First-principles data

## SnSiGe2 in P3m1, As substituting for Ge (site 1 of 6), 1 in 18
PBE results
lattice constant a: 4.193 Å
lattice constant c: 20.50 Å
⟨dNN⟩ (dopant site, 4-fold coordination): 2.616 Å
volumetric strain based on volume per atom: 0.607 %

## In2Ga3AlN6 in Pm
PBE results
lattice constant a: 5.736 Å
unit-cell edge length b: 3.312 Å
lattice constant c: 8.190 Å
volumetric mass density: 5.868 g/cm³
mean nearest-neighbour (NN) spacing: 1.978 Å
mean bond length at the Al site for 4-fold coordination: 1.948 Å

## In3Al2GaP5As in P1
PBE results
lattice constant a: 4.068 Å
unit-cell edge length b: 7.057 Å
lattice constant c: 10.79 Å
volumetric mass density: 4.040 g/cm³
mean nearest-neighbour (NN) spacing: 2.442 Å
mean bond length at the Ga site for 4-fold coordination: 2.432 Å

## Y2Nb2N4SeS in P-6m2, C dopant on a N site (3-fold site), doped with 25% carbon
PBEsol results
lattice constant a: 3.684 Å
lattice constant c: 12.88 Å
⟨dNN⟩ (dopant site, 3-fold coordination): 2.130 Å
volumetric strain based on volume per atom: 1.697 %

## BiCrS2Br2 in Pmm2
rev-vdW-DF2 results
lattice constant a: 3.752 Å
unit-cell edge length b: 5.173 Å
lattice constant c: 8.257 Å
volumetric mass density: 5.024 g/cm³
mean nearest-neighbour (NN) spacing: 2.595 Å
average interlayer distance d: 8.257 Å

## Si2GeN4 in P21/m, O dopant on a N site (site 2 of 4), 1-in-16 replacement
PBEsol results
lattice constant a: 7.861 Å
unit-cell edge length b: 2.958 Å
lattice constant c: 7.823 Å
⟨dNN⟩ (dopant site, 3-fold coordination): 1.889 Å
volumetric strain based on volume per atom: 2.112 %

## In2GaN3 in P3m1, Cd dopant on a Ga site (site 1 of 2), 1-in-6 replacement
LDA results
lattice constant a: 3.410 Å
lattice constant c: 16.64 Å
⟨dNN⟩ (dopant site, 4-fold coordination): 2.251 Å
volumetric strain based on volume per atom: 1.528 %

## Mo2S3Te in P-6m2
PBE+D3(BJ) results
lattice constant a: 3.228 Å
lattice constant c: 24.98 Å

## GeSi5N8 in Pm, O dopant on a N site (site 1 of 8), doped with 6.25% oxygen
PBE results
lattice constant a: 7.791 Å
unit-cell edge length b: 2.954 Å
lattice constant c: 7.890 Å
⟨dNN⟩ (dopant site, 3-fold coordination): 1.886 Å
volumetric strain based on volume per atom: 1.757 %

## AlBNSb in P-6m2
PBE+D3(BJ) results
lattice constant a: 3.468 Å
volumetric mass density: 4.511 g/cm³
mean nearest-neighbour (NN) spacing: 2.002 Å
mean bond length at the Sb site for 3-fold coordination: 2.002 Å

## Pb5Zr3Ti2O15 in Cm
PBEsol results
lattice constant a: 17.23 Å
unit-cell edge length b: 5.741 Å
lattice constant c: 7.148 Å
lattice parameter β (conventional cell): 105.8 degrees

## W3MoO12 in P4mm, Ta dopant on a W site (site 2 of 3), 1-in-6 replacement
PBE results
lattice constant a: 5.377 Å
lattice constant c: 8.026 Å
⟨dNN⟩ (dopant site, 5-fold coordination): 1.939 Å
volumetric strain based on volume per atom: 0.798 %

## MoVS4 in P-3m1, Br substituting for S (site 4 of 4), 4.17% Br
PBE+D3(BJ) results
lattice constant a: 3.147 Å
lattice constant c: 23.59 Å
⟨dNN⟩ (dopant site, 3-fold coordination): 2.604 Å
volumetric strain based on volume per atom: -0.018 %

## body-centered cubic Ag
r²SCAN results
lattice constant a: 3.267 Å
volumetric mass density: 10.28 g/cm³
mean nearest-neighbour (NN) spacing: 2.829 Å
mean bond length at the Ag site for 8-fold coordination: 2.829 Å
measured: Ag (Fm-3m): density = 10.53 g/cm³ (polycrystal, rod)

## fcc Ni
PBE results
lattice constant a: 3.516 Å
volumetric mass density: 8.968 g/cm³
mean nearest-neighbour (NN) spacing: 2.486 Å
mean bond length at the Ni site for 12-fold coordination: 2.486 Å
measured: a = 3.52 Å (fcc, 298 K), density = 8.8 g/cm³

## ZnTe in R3m, Cl dopant on a Te site, +2% equibiaxial strain parallel to (111), Cl doping level 25%
PBE results
lattice constant a: 4.458 Å
lattice constant c: 10.45 Å
⟨dNN⟩ (dopant site, 4-fold coordination): 2.697 Å
volumetric strain based on volume per atom: -0.861 %

## PbCd4S5 in C2/m
r²SCAN results
lattice constant a: 13.02 Å
unit-cell edge length b: 3.930 Å
lattice constant c: 9.640 Å
volumetric mass density: 6.330 g/cm³
mean nearest-neighbour (NN) spacing: 2.712 Å
lattice parameter β (conventional cell): 119.7 degrees

## MgSnN2 in P3m1
PBEsol results
lattice constant a: 3.420 Å
lattice constant c: 5.543 Å

## InGa3O6 in Cm
PBEsol results
lattice constant a: 12.60 Å
unit-cell edge length b: 3.141 Å
lattice constant c: 5.942 Å

## In2GaAl3Sb6 in Cm
r²SCAN results
lattice constant a: 14.75 Å
unit-cell edge length b: 4.453 Å
lattice constant c: 12.60 Å
lattice parameter β (conventional cell): 115.2 degrees

## ScInSi2O7 in C2, Pb dopant on an In site, 1-in-4 replacement
PBEsol results
lattice constant a: 6.627 Å
unit-cell edge length b: 8.606 Å
lattice constant c: 4.708 Å
⟨dNN⟩ (dopant site, 6-fold coordination): 2.354 Å
volumetric strain based on volume per atom: 1.384 %

## GeSi2O6 in C2
PBEsol results
lattice constant a: 8.659 Å
unit-cell edge length b: 4.923 Å
lattice constant c: 5.506 Å
lattice parameter β (conventional cell): 90.64 degrees

## In2GaP2Sb in P3m1, Mg dopant on an In site (next to 3 P and 1 Sb), doped with 25% magnesium
PBEsol results
lattice constant a: 4.120 Å
lattice constant c: 10.62 Å
⟨dNN⟩ (dopant site, 4-fold coordination): 2.588 Å
volumetric strain based on volume per atom: -1.549 %

## IrCo2 in P-3m1
PBE results
lattice constant a: 2.628 Å
lattice constant c: 6.238 Å
volumetric mass density: 13.80 g/cm³
mean nearest-neighbour (NN) spacing: 2.511 Å
minimum atomic pair distance r_min: 2.453 Å

## Sr2HfO4 in Pbam, Ba dopant on a Sr site, 1-in-8 replacement
PBE results
lattice constant a: 6.130 Å
unit-cell edge length b: 10.43 Å
lattice constant c: 3.382 Å
⟨dNN⟩ (dopant site, 7-fold coordination): 2.703 Å
volumetric strain based on volume per atom: 1.906 %

## Ge3Si5 in R3m
PBEsol results
lattice constant a: 3.909 Å
lattice constant c: 38.29 Å

## B1 MgO, F dopant on an O site, doped with 6.25% fluorine
r²SCAN results
lattice constant a: 4.242 Å
⟨dNN⟩ (dopant site, 6-fold coordination): 2.211 Å
volumetric strain based on volume per atom: 3.442 %

## Y3InN4 in I4/mmm, Sn dopant on an In site, 1-in-4 replacement
r²SCAN results
lattice constant a: 4.854 Å
lattice constant c: 9.703 Å
⟨dNN⟩ (dopant site, 6-fold coordination): 2.414 Å
volumetric strain based on volume per atom: 0.459 %

## SnGeSi2O8 in Cmmm, Bi dopant on a Ge site, 1-in-4 replacement
PBEsol results
lattice constant a: 6.222 Å
unit-cell edge length b: 6.378 Å
lattice constant c: 5.827 Å
⟨dNN⟩ (dopant site, 6-fold coordination): 2.141 Å
volumetric strain based on volume per atom: 3.813 %

## Hf3TiN4 in Pm-3m, V substituting for Ti, 1 in 4
PBEsol results
lattice constant a: 4.433 Å
⟨dNN⟩ (dopant site, 6-fold coordination): 2.216 Å
volumetric strain based on volume per atom: -0.193 %

## Ni3S2 in R32, Cl dopant on a S site, -3% equibiaxial strain parallel to (0001), Cl doping level 25%
PBE results
lattice constant a: 5.551 Å
lattice constant c: 7.491 Å
⟨dNN⟩ (dopant site, 6-fold coordination): 2.341 Å
volumetric strain based on volume per atom: 2.437 %

## Si3Se2O4 in C2, B dopant on a Si site (4-fold site), 1-in-9 replacement
PBE results
lattice constant a: 5.285 Å
unit-cell edge length b: 10.40 Å
lattice constant c: 5.843 Å
⟨dNN⟩ (dopant site, 2-fold coordination): 1.417 Å
volumetric strain based on volume per atom: -1.975 %